[r2SCAN+SOC] BaPdP (space group I41md), (100) surface, 10.9 Å film: density of states within about 0.2 eV of the Fermi level = 0.643 states/eV per atom
[HSE06] tetragonal HfTa2N (100) surface (space group P4/nmm, #129), 4.9 Å film (remark: doubtful: it includes the strain energy of another functional's geometry): surface energy = 2.66 J/m²
[PBEsol] hexagonal Zr3Rh2PdAl3 (10-10) surface (space group P-62m, #189), 12.3 Å film: density of states within about 0.2 eV of the Fermi level = 0.749 states/eV per atom
[HSE06] Sm3InN (space group Pm-3m), P substituting for N, 1 in 8: net spin moment of the cell = 128.6 μB, largest spin moment on one atom = 5.246 μB
[PBEsol] Zr8C3N4 (space group C2/m), neutral C vacancy (site 2 of 2), 30-atom cell, from the pure elements: defect formation energy = 1.42 eV
[SOGGA] monoclinic GaAl3Sb4 (space group Cc, #9), substitutional Ti impurity at the Al site (site 1 of 3), 1 in 12: net spin moment of the cell = 1.001 μB, largest spin moment on one atom = 0.817 μB
[r2SCAN] MgZnO2 (space group Pmc21), neutral Mg vacancy (site 1 of 2), 32-atom cell, from the pure elements: defect formation energy = 8.82 eV
[r2SCAN] CaH2O2 (space group P-3m1), neutral O vacancy, 45-atom cell: theoretical widest gap near the Fermi level = 4.873 eV, theoretical gap between filled and empty levels = 4.873 eV
[PBEsol] orthorhombic SrPtH4 (001) surface (space group Immm, #71), 14.0 Å film: ionization potential = 5.83 eV
[PBEsol] trigonal Zn8S3Se3Te2 (space group P3m1, #156), substitutional Sb impurity at the Te site (site 1 of 2), 1 in 6: substitution energy = 1.20 eV
[r2SCAN] tetragonal CoPtNi2Al4 (110) surface (space group P4mm, #99), 6.1 Å film: surface energy = 1.70 J/m²
[r2SCAN] tetragonal Ir2CoZn (110) surface (space group P4mm, #99), 5.7 Å film: density of states within about 0.2 eV of the Fermi level = 0.777 states/eV per atom, spin polarisation near the Fermi level = -0.82 %, largest spin moment on one atom = 1.914 μB
[LDA] triclinic SrYO (space group P-1, #2), neutral Sr monovacancy (12-fold site), 36-atom cell, from the pure elements (remark: doubtful: it includes the strain energy of another functional's geometry): defect formation energy = 1.68 eV
[r2SCAN] YAlSn2 (space group P4/mmm), neutral Y-on-Al antisite, 32-atom cell: density of states within about 0.4 eV of the Fermi level = 0.439 states/eV per atom
[SevenNet-l3i5 (machine-learned potential)] tetragonal YRu4P2 (space group P4_2/mnm, #136), substitutional Cu impurity at the Ru site, 1 in 16: substitution energy = 0.32 eV
[PET-OMat-S (machine-learned potential)] monoclinic Ga6AlP2As5 (space group Cm, #8), substitutional Si impurity at the P site (next to 1 Al and 3 Ga), 1 in 6: substitution energy = 1.37 eV